DFT results

SnSi$_3$C (No. 12) by PBEsol (remark: doubtful: it includes the strain energy of another functional's geometry) => enthalpy of formation 0.37 eV atom⁻¹
intermetallic MgPd$_2$Sn$_2$ (No. 129) by SevenNet-0 (machine-learned potential) => wavenumber of the lowest-lying optical phonon at the Brillouin zone centre (negative if imaginary) 15.23 cm^-1